First-principles data

Formula & Case & Functional & Remark & Result \\
\hline
H-transfer step NH$_{3}$(ad) + hfac(ad) → NH$_{2}$(ad) + hfacH(ad) on the (100) facet of Rh & Hhfac: hexafluoroacetylacetone (enol), hfac: hexafluoroacetylacetonate & harmonic transition-state theory on r2SCAN+rVV10//rev-vdW-DF2 & the same calculation in rev-vdW-DF2 missed its lab check on barriers & log10 of the backward rate constant in site⁻¹ s⁻¹ at 300 °C and unit coverages 5.4 \\
cleavage of SiH$_{2}$I$_{2}$* into SiH$_{2}$I* and I* on CsCl-structured RuSi(110) with Ru/Si termination and 7.2 preadsorbed Cl per nm² & 0.97 nm² cell & harmonic transition-state theory on r2SCAN+rVV10//rev-vdW-DF2 & the same calculation in rev-vdW-DF2 missed its lab check on clean surfaces' barriers; the layer rearranges into a higher form than its reference, and a lower one may exist; the surface itself rearranges; only an estimate, as no saddle converged & log10 of the backward rate constant in site⁻¹ s⁻¹ at 300 °C and unit coverages 4.4 \\
Br transfer from adsorbed SiBr$_{3}$N(CH$_{3}$)$_{2}$ to the Mo/Si-terminated tetragonal MoSi$_{2}$(110) surface to give SiBr$_{2}$N(CH$_{3}$)$_{2}$* and Br* & - & harmonic transition-state theory on RPBE//rev-vdW-DF2 & further bonds break past the saddle & log10 of the backward rate constant in site⁻¹ s⁻¹ at 300 °C and unit coverages 3.6; log10 of the reaction probability per incident gas molecule at 300 °C -5.4 \\
the reaction AlH(CH3)2* + NiCl2* → AlH(CH3)2Cl* + NiCl* on Al-terminated NiAl(100) & - & harmonic transition-state theory on RPBE//rev-vdW-DF2 & a bond is so stretched that an adsorbate may be little more than its pieces & log10 of the backward rate constant in site⁻¹ s⁻¹ at 300 °C and unit coverages 9.2 \\